According to r²SCAN, Ba6SrCa2 (space group Fmmm) has a zz component of the Sr electric-field-gradient tensor in its principal axis system of -0.44 ×10²¹ V/m², a (V<sub>xx</sub> − V<sub>yy</sub>)/V<sub>zz</sub> at the Sr site of 0.24, a size of the Sr NMR quadrupolar coupling C<sub>Q</sub> of 3.26 MHz, a highest pure quadrupole resonance frequency of strontium of 0.541 MHz, a zz component of the Ca electric-field-gradient tensor in its principal axis system of -0.10 ×10²¹ V/m² and a (V<sub>xx</sub> − V<sub>yy</sub>)/V<sub>zz</sub> at the Ca site of 0.76.
At the r²SCAN level, La<sub>6</sub>GaSn<sub>2</sub> (space group P-62m, No. 189) shows a zz component of the Ga electric-field-gradient tensor in its principal axis system of -3.83 ×10²¹ V/m², a (V<sub>xx</sub> − V<sub>yy</sub>)/V<sub>zz</sub> at the Ga site of 0.01, a size of the Ga NMR quadrupolar coupling C<sub>Q</sub> of 15.9 MHz, a highest pure quadrupole resonance frequency of gallium of 7.93 MHz, a zz component of the Sn electric-field-gradient tensor in its principal axis system of 5.11 ×10²¹ V/m² and a (V<sub>xx</sub> − V<sub>yy</sub>)/V<sub>zz</sub> at the Sn site of 0.00.
At the r²SCAN level, YAlSn (space group Cmcm, No. 63) shows a zz component of the Y electric-field-gradient tensor in its principal axis system of 1.70 ×10²¹ V/m², a (V<sub>xx</sub> − V<sub>yy</sub>)/V<sub>zz</sub> at the Y site of 0.51, a zz component of the Al electric-field-gradient tensor in its principal axis system of -1.77 ×10²¹ V/m², a (V<sub>xx</sub> − V<sub>yy</sub>)/V<sub>zz</sub> at the Al site of 0.85, a size of the Al NMR quadrupolar coupling C<sub>Q</sub> of 6.26 MHz and a highest pure quadrupole resonance frequency of aluminum of 1.70 MHz.
According to r²SCAN, CaAuZnGa<sub>2</sub> (space group Imm2, No. 44) has a zz component of the Ca electric-field-gradient tensor in its principal axis system of 1.92 ×10²¹ V/m², a (V<sub>xx</sub> − V<sub>yy</sub>)/V<sub>zz</sub> at the Ca site of 0.06, a size of the Ca NMR quadrupolar coupling C<sub>Q</sub> of 1.89 MHz, a highest pure quadrupole resonance frequency of calcium of 0.405 MHz, a zz component of the Zn electric-field-gradient tensor in its principal axis system of -1.51 ×10²¹ V/m² and a (V<sub>xx</sub> − V<sub>yy</sub>)/V<sub>zz</sub> at the Zn site of 0.61.
According to r²SCAN, A15 V3Pt (space group Pm-3n) has a zz component of the V electric-field-gradient tensor in its principal axis system of 0.48 ×10²¹ V/m², a (V<sub>xx</sub> − V<sub>yy</sub>)/V<sub>zz</sub> at the V site of 0.17, a size of the V NMR quadrupolar coupling C<sub>Q</sub> of 0.598 MHz and a highest pure quadrupole resonance frequency of vanadium of 0.128 MHz.
According to r²SCAN, MnPd<sub>6</sub>Cu (space group Fm-3m, No. 225) has a zz component of the Pd electric-field-gradient tensor in its principal axis system of 2.45 ×10²¹ V/m², a (V<sub>xx</sub> − V<sub>yy</sub>)/V<sub>zz</sub> at the Pd site of 0.15, a size of the Pd NMR quadrupolar coupling C<sub>Q</sub> of 39.2 MHz, a highest pure quadrupole resonance frequency of palladium of 11.7 MHz, a zz component of the Cu electric-field-gradient tensor in its principal axis system of 0.12 ×10²¹ V/m² and a (V<sub>xx</sub> − V<sub>yy</sub>)/V<sub>zz</sub> at the Cu site of 0.00.
According to r2SCAN+U, Mg2MnSbO6 (space group P21/m) has a zz component of the Mn electric-field-gradient tensor in its principal axis system of -2.56 ×10²¹ V/m², a (V<sub>xx</sub> − V<sub>yy</sub>)/V<sub>zz</sub> at the Mn site of 0.47, a size of the Mn NMR quadrupolar coupling C<sub>Q</sub> of 20.4 MHz, a highest pure quadrupole resonance frequency of manganese of 5.89 MHz, a zz component of the Sb electric-field-gradient tensor in its principal axis system of 15.6 ×10²¹ V/m² and a (V<sub>xx</sub> − V<sub>yy</sub>)/V<sub>zz</sub> at the Sb site of 0.61.
At the r2SCAN+U level, MnTi<sub>2</sub>SbO<sub>8</sub> (space group Cmmm, No. 65) shows a zz component of the Mn electric-field-gradient tensor in its principal axis system of -8.18 ×10²¹ V/m², a (V<sub>xx</sub> − V<sub>yy</sub>)/V<sub>zz</sub> at the Mn site of 0.52, a size of the Mn NMR quadrupolar coupling C<sub>Q</sub> of 65.3 MHz, a highest pure quadrupole resonance frequency of manganese of 18.7 MHz, a zz component of the Ti electric-field-gradient tensor in its principal axis system of -3.02 ×10²¹ V/m² and a (V<sub>xx</sub> − V<sub>yy</sub>)/V<sub>zz</sub> at the Ti site of 0.76.